Formula & Space group & System & Functional & Lattice parameter along the a axis [angstrom] & c lattice constant [angstrom] & Crystal density [g/cm3] & Mean distance to the closest neighbouring atom [angstrom] & Distance from copper to the closest atom in its first coordination shell [angstrom] & Largest Cu–ligand distance in the first coordination shell [angstrom] \\
\hline
Cu2InAlS4 & I-4 & +2% biaxial strain in the (001) plane & PBE & 5.563 & 10.62 & 4.011 & 2.337 & 2.333 & 2.362 \\